First-principles data

Compound	Space group	System	Theory	Result	lab value
CsSnGeSiP₃	C2/m	-	r2SCAN+rVV10	density ρ 3.88 g/cc; ΔE vs. competing phases 33 meV/atom; E_coh per atom 3.70 eV atom⁻¹	-
NiPtP₄	P2₁/c	-	r2SCAN+rVV10	density ρ 7.20 g/cc; ΔE vs. competing phases 27 meV/atom; E_coh per atom 4.80 eV atom⁻¹	-
FeSe (iron monoselenide)	I4̄m2	-	r2SCAN+rVV10	density ρ 5.09 g/cc; ΔE vs. competing phases 126 meV/atom; E_coh per atom 4.07 eV atom⁻¹	FeSe (P4/nmm): density = 6.7 g/cm³ (300 K), cohesive energy = 707 kJ/mol (heats of formation)
NbCo₂	Fd3̄m	-	LDA	density ρ 9.79 g/cc; ΔE vs. competing phases 24 meV/atom; N(E_F) 1.42 per eV per atom	-
AlB2-type manganese diboride	P6/mmm	-	r2SCAN	density ρ 5.38 g/cc; ΔE vs. competing phases 3 meV/atom; E_coh per atom 5.54 eV atom⁻¹; N(E_F) 0.08 per eV per atom	density = 5.3 g/cm³ (hexagonal, 298 K)
Na₇BiS₂	I4₁md	-	r2SCAN+rVV10	density ρ 2.92 g/cc; ΔE vs. competing phases 49 meV/atom; E_coh per atom 2.58 eV atom⁻¹	-
GeSi₁₁C₁₂	Pm	-	r2SCAN+rVV10	density ρ 3.49 g/cc; ΔE vs. competing phases 34 meV/atom; E_coh per atom 6.49 eV atom⁻¹	-
chalcopyrite CaGeN₂	-	-	r2SCAN	density ρ 4.45 g/cc; ΔE vs. competing phases 7 meV/atom; E_coh per atom 4.68 eV atom⁻¹	-
Ni7CrNb16O48	C2	-	r2SCAN+U	density ρ 5.59 g/cc; ΔE vs. competing phases 7 meV/atom	-
Ca3Mg5F16	C2/c	-	r2SCAN+rVV10	density ρ 3.24 g/cc; ΔE vs. competing phases 18 meV/atom; E_coh per atom 5.26 eV atom⁻¹	-
Cu₃MoAsSe₃	Imm2	-	r2SCAN	density ρ 5.71 g/cc; E_coh per atom 3.78 eV atom⁻¹	-
Co₅Ge	C2/m	-	r2SCAN	density ρ 9.12 g/cc; ΔE vs. competing phases 71 meV/atom; E_coh per atom 4.55 eV atom⁻¹; N(E_F) 0.66 per eV per atom	-
Lu₂O₂Te	I4/mmm	-	r2SCAN	density ρ 9.36 g/cc; ΔE vs. competing phases 12 meV/atom; E_coh per atom 6.48 eV atom⁻¹	-
AgGeSiP₃	Cm	-	r2SCAN	density ρ 4.15 g/cc; ΔE vs. competing phases 22 meV/atom; E_coh per atom 3.68 eV atom⁻¹	-
CsOs₂As₂	I4/mmm	-	r2SCAN	density ρ 9.15 g/cc; ΔE vs. competing phases 129 meV/atom; E_coh per atom 4.74 eV atom⁻¹; N(E_F) 0.50 per eV per atom	-
In₄AsP₃	P6₃mc	-	r2SCAN+rVV10	density ρ 4.98 g/cc; ΔE vs. competing phases 8 meV/atom; E_coh per atom 3.38 eV atom⁻¹	-
YIrAl	Pnma	-	revTPSS	density ρ 9.05 g/cc; N(E_F) 0.58 per eV per atom	-
AlP (aluminum monophosphide)	Pbam	-	r2SCAN+rVV10	density ρ 2.32 g/cc; ΔE vs. competing phases 45 meV/atom; E_coh per atom 4.34 eV atom⁻¹	AlP (F-43m): density = 2.42 g/cm³, cohesive energy = 4.26 eV per atom
TlGd₂CuO₄	P3̄m1	-	r2SCAN+U+rVV10	density ρ 8.12 g/cc; ΔE vs. competing phases 62 meV/atom	-
Ti₂Bi	I4₁/acd	-	r2SCAN	density ρ 7.92 g/cc; ΔE vs. competing phases 7 meV/atom; E_coh per atom 4.12 eV atom⁻¹; N(E_F) 0.54 per eV per atom	-
Fe3Al2Si3	P-1	-	r2SCAN+rVV10	density ρ 5.34 g/cc; ΔE vs. competing phases -13 meV/atom; E_coh per atom 4.90 eV atom⁻¹	-
Ag₂Co₂Te₅Se	Pmmn	-	r2SCAN	density ρ 7.19 g/cc; ΔE vs. competing phases 77 meV/atom; E_coh per atom 2.99 eV atom⁻¹; N(E_F) 0.37 per eV per atom	-
Zn₂Sb₃I	C2/c	-	r2SCAN+rVV10	density ρ 5.91 g/cc; ΔE vs. competing phases 10 meV/atom; E_coh per atom 2.40 eV atom⁻¹	-
BeTiN2	Pnma	-	r2SCAN	density ρ 3.94 g/cc; ΔE vs. competing phases 72 meV/atom; E_coh per atom 5.95 eV atom⁻¹	-
W9Si18H	I-4m2	no spin	r2SCAN	density ρ 9.83 g/cc; E_coh per atom 5.84 eV atom⁻¹; N(E_F) 0.168 per eV per atom	-
Hg₃AsSCl	P3m1	-	r2SCAN+rVV10	density ρ 7.10 g/cc; ΔE vs. competing phases 81 meV/atom; E_coh per atom 1.87 eV atom⁻¹	-
Ni₂GeSb	Pmmn	-	r2SCAN	density ρ 8.40 g/cc; ΔE vs. competing phases 27 meV/atom; E_coh per atom 4.16 eV atom⁻¹; N(E_F) 0.57 per eV per atom	-
Li₂YSiN₃	P1̄	-	r2SCAN	density ρ 3.56 g/cc; E_coh per atom 4.97 eV atom⁻¹	-
Li₁₆V₃S₁₁	R3̄m	-	r2SCAN+rVV10	density ρ 2.27 g/cc; ΔE vs. competing phases 43 meV/atom; E_coh per atom 3.92 eV atom⁻¹	-
pyrope garnet Mg₃Al₂Si₃O₁₂	-	-	r2SCAN	density ρ 3.58 g/cc; ΔE vs. competing phases 19 meV/atom; E_coh per atom 6.12 eV atom⁻¹	density = 3.582 g/cm³ (pyrope, natural mineral, specific gravity)
CoGeTe	Pc	-	r2SCAN	density ρ 7.92 g/cc; E_coh per atom 3.67 eV atom⁻¹; N(E_F) 0.035 per eV per atom	-
RhP2O6	C2/c	-	r2SCAN	density ρ 3.80 g/cc; ΔE vs. competing phases 34 meV/atom; E_coh per atom 5.15 eV atom⁻¹	-